DFT results

compound, case, method, remark, result
amorphous InGaZnO4 of low density (5.53 g/cm³), "H atom (of a hydroxyl; nearest O at 0.976 and 2.21 Å; its O has Ga at 1.88 Å (which has 4 O), Zn at 2.09 Å (4 O), Zn at 2.12 Å (5 O)) at interstitial H (charge +1; as a hydroxyl; nearest metals Ga at 2.3 Å, Zn at 2.6 Å, Zn at 2.7 Å, Ga at 2.9 Å and In at 3.1 Å)", DFT (r2SCAN), "such values missed their lab check, which had only other elements; a learned potential made the glass", ²H QCC (C_Q) 0.266 MHz; asymmetry parameter η of the electric field gradient tensor 0.05
low-density amorphous SiO₂ network, "one He atom, at one cell's lowest site, centred 3.04 Å from the nearest atom of the undisturbed glass, closest contact He to O 3.04 Å", rev-vdW-DF2 on r2SCAN+rVV10 geometries, not checked against measurements; the glass is a bond-switching model, "binding energy of the dissolved species in the host (free gas as zero, negative if bound) -0.05 eV"